First-principles data

compound & symmetry & system & method & remark & result \\
\hline
amorphous-phase SiO$_{2}$ & - & one Cl2 molecule, most favorable site in one cell, center to nearest glass atom 3 Å before insertion, shortest contact after insertion 2.80 Å for Cl–O & rev-vdW-DF2 on r2SCAN+rVV10 geometries & not checked against measurements; a learned potential made the glass & solution energy (from the free gas, negative if bound) -0.34 eV \\
Al$_{3}$Ti & No. 139 & Si$_\text{Ti}$ center & optB86b-vdW on r2SCAN geometries & not checked against measurements & solution energy (against bulk Si and bulk Ti) 2.81 eV \\